Simulation summary

Calculations on an isolated B adatom on single-layer hexagonal BN with rev-vdW-DF2 (remark: not checked against measurements) yield an adsorption energy from the free atom (negative if bound) of -0.673 eV.